DFT results

orthorhombic Ag2ZnIn2S5 (0 1 1) surface (No. 20); r²SCAN+rVV10; ionisation energy: 6.07 eV
Sr2InRuO6 (P21/c), (111) surface; r²SCAN; ionisation energy: 5.78 eV
Rh2O3(II), (1 0 0)-oriented surface; r²SCAN; ionisation energy: 4.82 eV
GeSb2Se4 (R-3m), (0001) surface; r²SCAN+rVV10; ionisation energy: 5.45 eV